PbZrSr2O6 (space group Pm, No. 6)
functional: PBEsol
bulk modulus: 66 GPa

Sc2ZrIn (space group P4/mmm)
functional: optB88-vdW
volume: 23 Å³/atom